DFT results

## monoclinic Ag2CdGeS3Se in Cm, monoclinic
PBEsol+D3(BJ) results
remark: doubtful: it includes the strain energy of another functional's geometry
heat of formation: -0.3 eV atom⁻¹

## tetragonal PtNi4 in I4/mmm, tetragonal
LDA results
heat of formation: 0.0 eV atom⁻¹

## tetragonal Ir5Au in P4/mmm, tetragonal
PET-OMAD-S (machine-learned potential) results
heat of formation: 0.1 eV atom⁻¹

## monoclinic Cd3Mg3Se2Te4 in Cm, monoclinic
GGA-PBEsol results
heat of formation: -0.7 eV atom⁻¹

## In2Hf2O7 in C2/m
GGA-PBEsol results
heat of formation: -2.6 eV atom⁻¹

## hexagonal BaRh3Cd2 in P6/mmm, hexagonal
GGA-PBEsol results
heat of formation: -0.1 eV atom⁻¹

## YPd2Sb in Fm-3m
GGA-PBEsol results
heat of formation: -0.9 eV atom⁻¹

## tetragonal Ba2Cu4Sn3Bi in P-4m2, tetragonal
GGA-PBEsol results
heat of formation: -0.4 eV atom⁻¹

## triclinic C14H10B2Cl4O4 in P-1, triclinic
rVV10 results
heat of formation: -0.5 eV atom⁻¹

## monoclinic InBiS2 in C2/m, monoclinic
optB88-vdW results
remark: doubtful: it includes the strain energy of another functional's geometry
heat of formation: -0.5 eV atom⁻¹

## rhombohedral CaNi4Ga3 in R-3m, rhombohedral
MACE-MPA-0 (machine-learned potential) results
heat of formation: -0.4 eV atom⁻¹

## Ag2Si3 in P-3m1
GGA-PBEsol results
heat of formation: 0.3 eV atom⁻¹

## cubic ordered Sr0.25Ca0.75O in Pm-3m, cubic
r²SCAN results
heat of formation: -3.1 eV atom⁻¹

## Sc6Zn6In2Sn in C2/m
SevenNet-l3i5 (machine-learned potential) results
heat of formation: -0.4 eV atom⁻¹

## HgS in P63/mmc
r²SCAN+D3(BJ) results
heat of formation: 0.0 eV atom⁻¹
measured: HgS (α (cinnabar), P3121): formation enthalpy -58.2 kJ/mol (298 K)

## hexagonal PtCu6In in P-6m2, hexagonal
RPA@r²SCAN results
heat of formation: -0.1 eV atom⁻¹

## cubic UPb in Pm-3m, cubic
GGA-PBEsol results
heat of formation: 0.5 eV atom⁻¹
measured: UPb (phase not stated): formation enthalpy -37.6 kJ/mol (298 K)

## orthorhombic MgPd2Si2 in Cmcm, orthorhombic
r²SCAN-L results
remark: doubtful: it includes the strain energy of another functional's geometry
heat of formation: -0.4 eV atom⁻¹

## In5HfN6 in C2/m
PET-OMat-S (machine-learned potential) results
heat of formation: 0.0 eV atom⁻¹

## tetragonal AgCu2AsSe4 in P-42m, tetragonal
MS-B86bl results
remark: doubtful: it relaxed to a cell whose proportions differ from the given one's by over 8%
heat of formation: 0.1 eV atom⁻¹

## Pt3Te2 in R32
HSE06 results
remark: doubtful: it includes the strain energy of another functional's geometry
heat of formation: -0.4 eV atom⁻¹

## cubic NiAl in P213, cubic
optB88-vdW results
remark: doubtful: it includes the strain energy of another functional's geometry
heat of formation: -0.6 eV atom⁻¹
measured: NiAl (β, Pm-3m): formation enthalpy -118.5 kJ/mol

## orthorhombic BaAg2ZnPb in Imm2, orthorhombic
PET-MAD-S 1.6 (machine-learned potential) results
heat of formation: -0.3 eV atom⁻¹

## orthorhombic PtPd5Ni6 in Pmm2, orthorhombic
MACE-MPA-0 (machine-learned potential) results
heat of formation: 0.0 eV atom⁻¹

## orthorhombic CrPt in Pmma, orthorhombic
RPA@r²SCAN results
remark: not the ground state; doubtful
heat of formation: -0.3 eV atom⁻¹

## MoN in Pnma
RPA@r²SCAN results
heat of formation: -0.4 eV atom⁻¹
measured: MoN (phase not stated): formation enthalpy -0.363 eV/atom

## monoclinic Sc4As2SbSe in P2/m, monoclinic
mBEEF results
remark: doubtful: it includes the strain energy of another functional's geometry
heat of formation: -1.4 eV atom⁻¹

## Co4Ag3In3Sn2 in R3m
PET-OMat-S (machine-learned potential) results
remark: not the ground state
heat of formation: 0.2 eV atom⁻¹

## monoclinic NiAgGe2 in P21/m, monoclinic
GGA-PBEsol results
heat of formation: 0.0 eV atom⁻¹

## LaIrPdSb2 in P4/nmm
r²SCAN results
heat of formation: -0.9 eV atom⁻¹

## hexagonal Ni8AgAu3 in P-6m2, hexagonal
PET-OMat-S (machine-learned potential) results
heat of formation: 0.2 eV atom⁻¹

## cubic TaNiCo4 in F-43m, cubic
BLYP results
remark: doubtful: it includes the strain energy of another functional's geometry
heat of formation: 0.0 eV atom⁻¹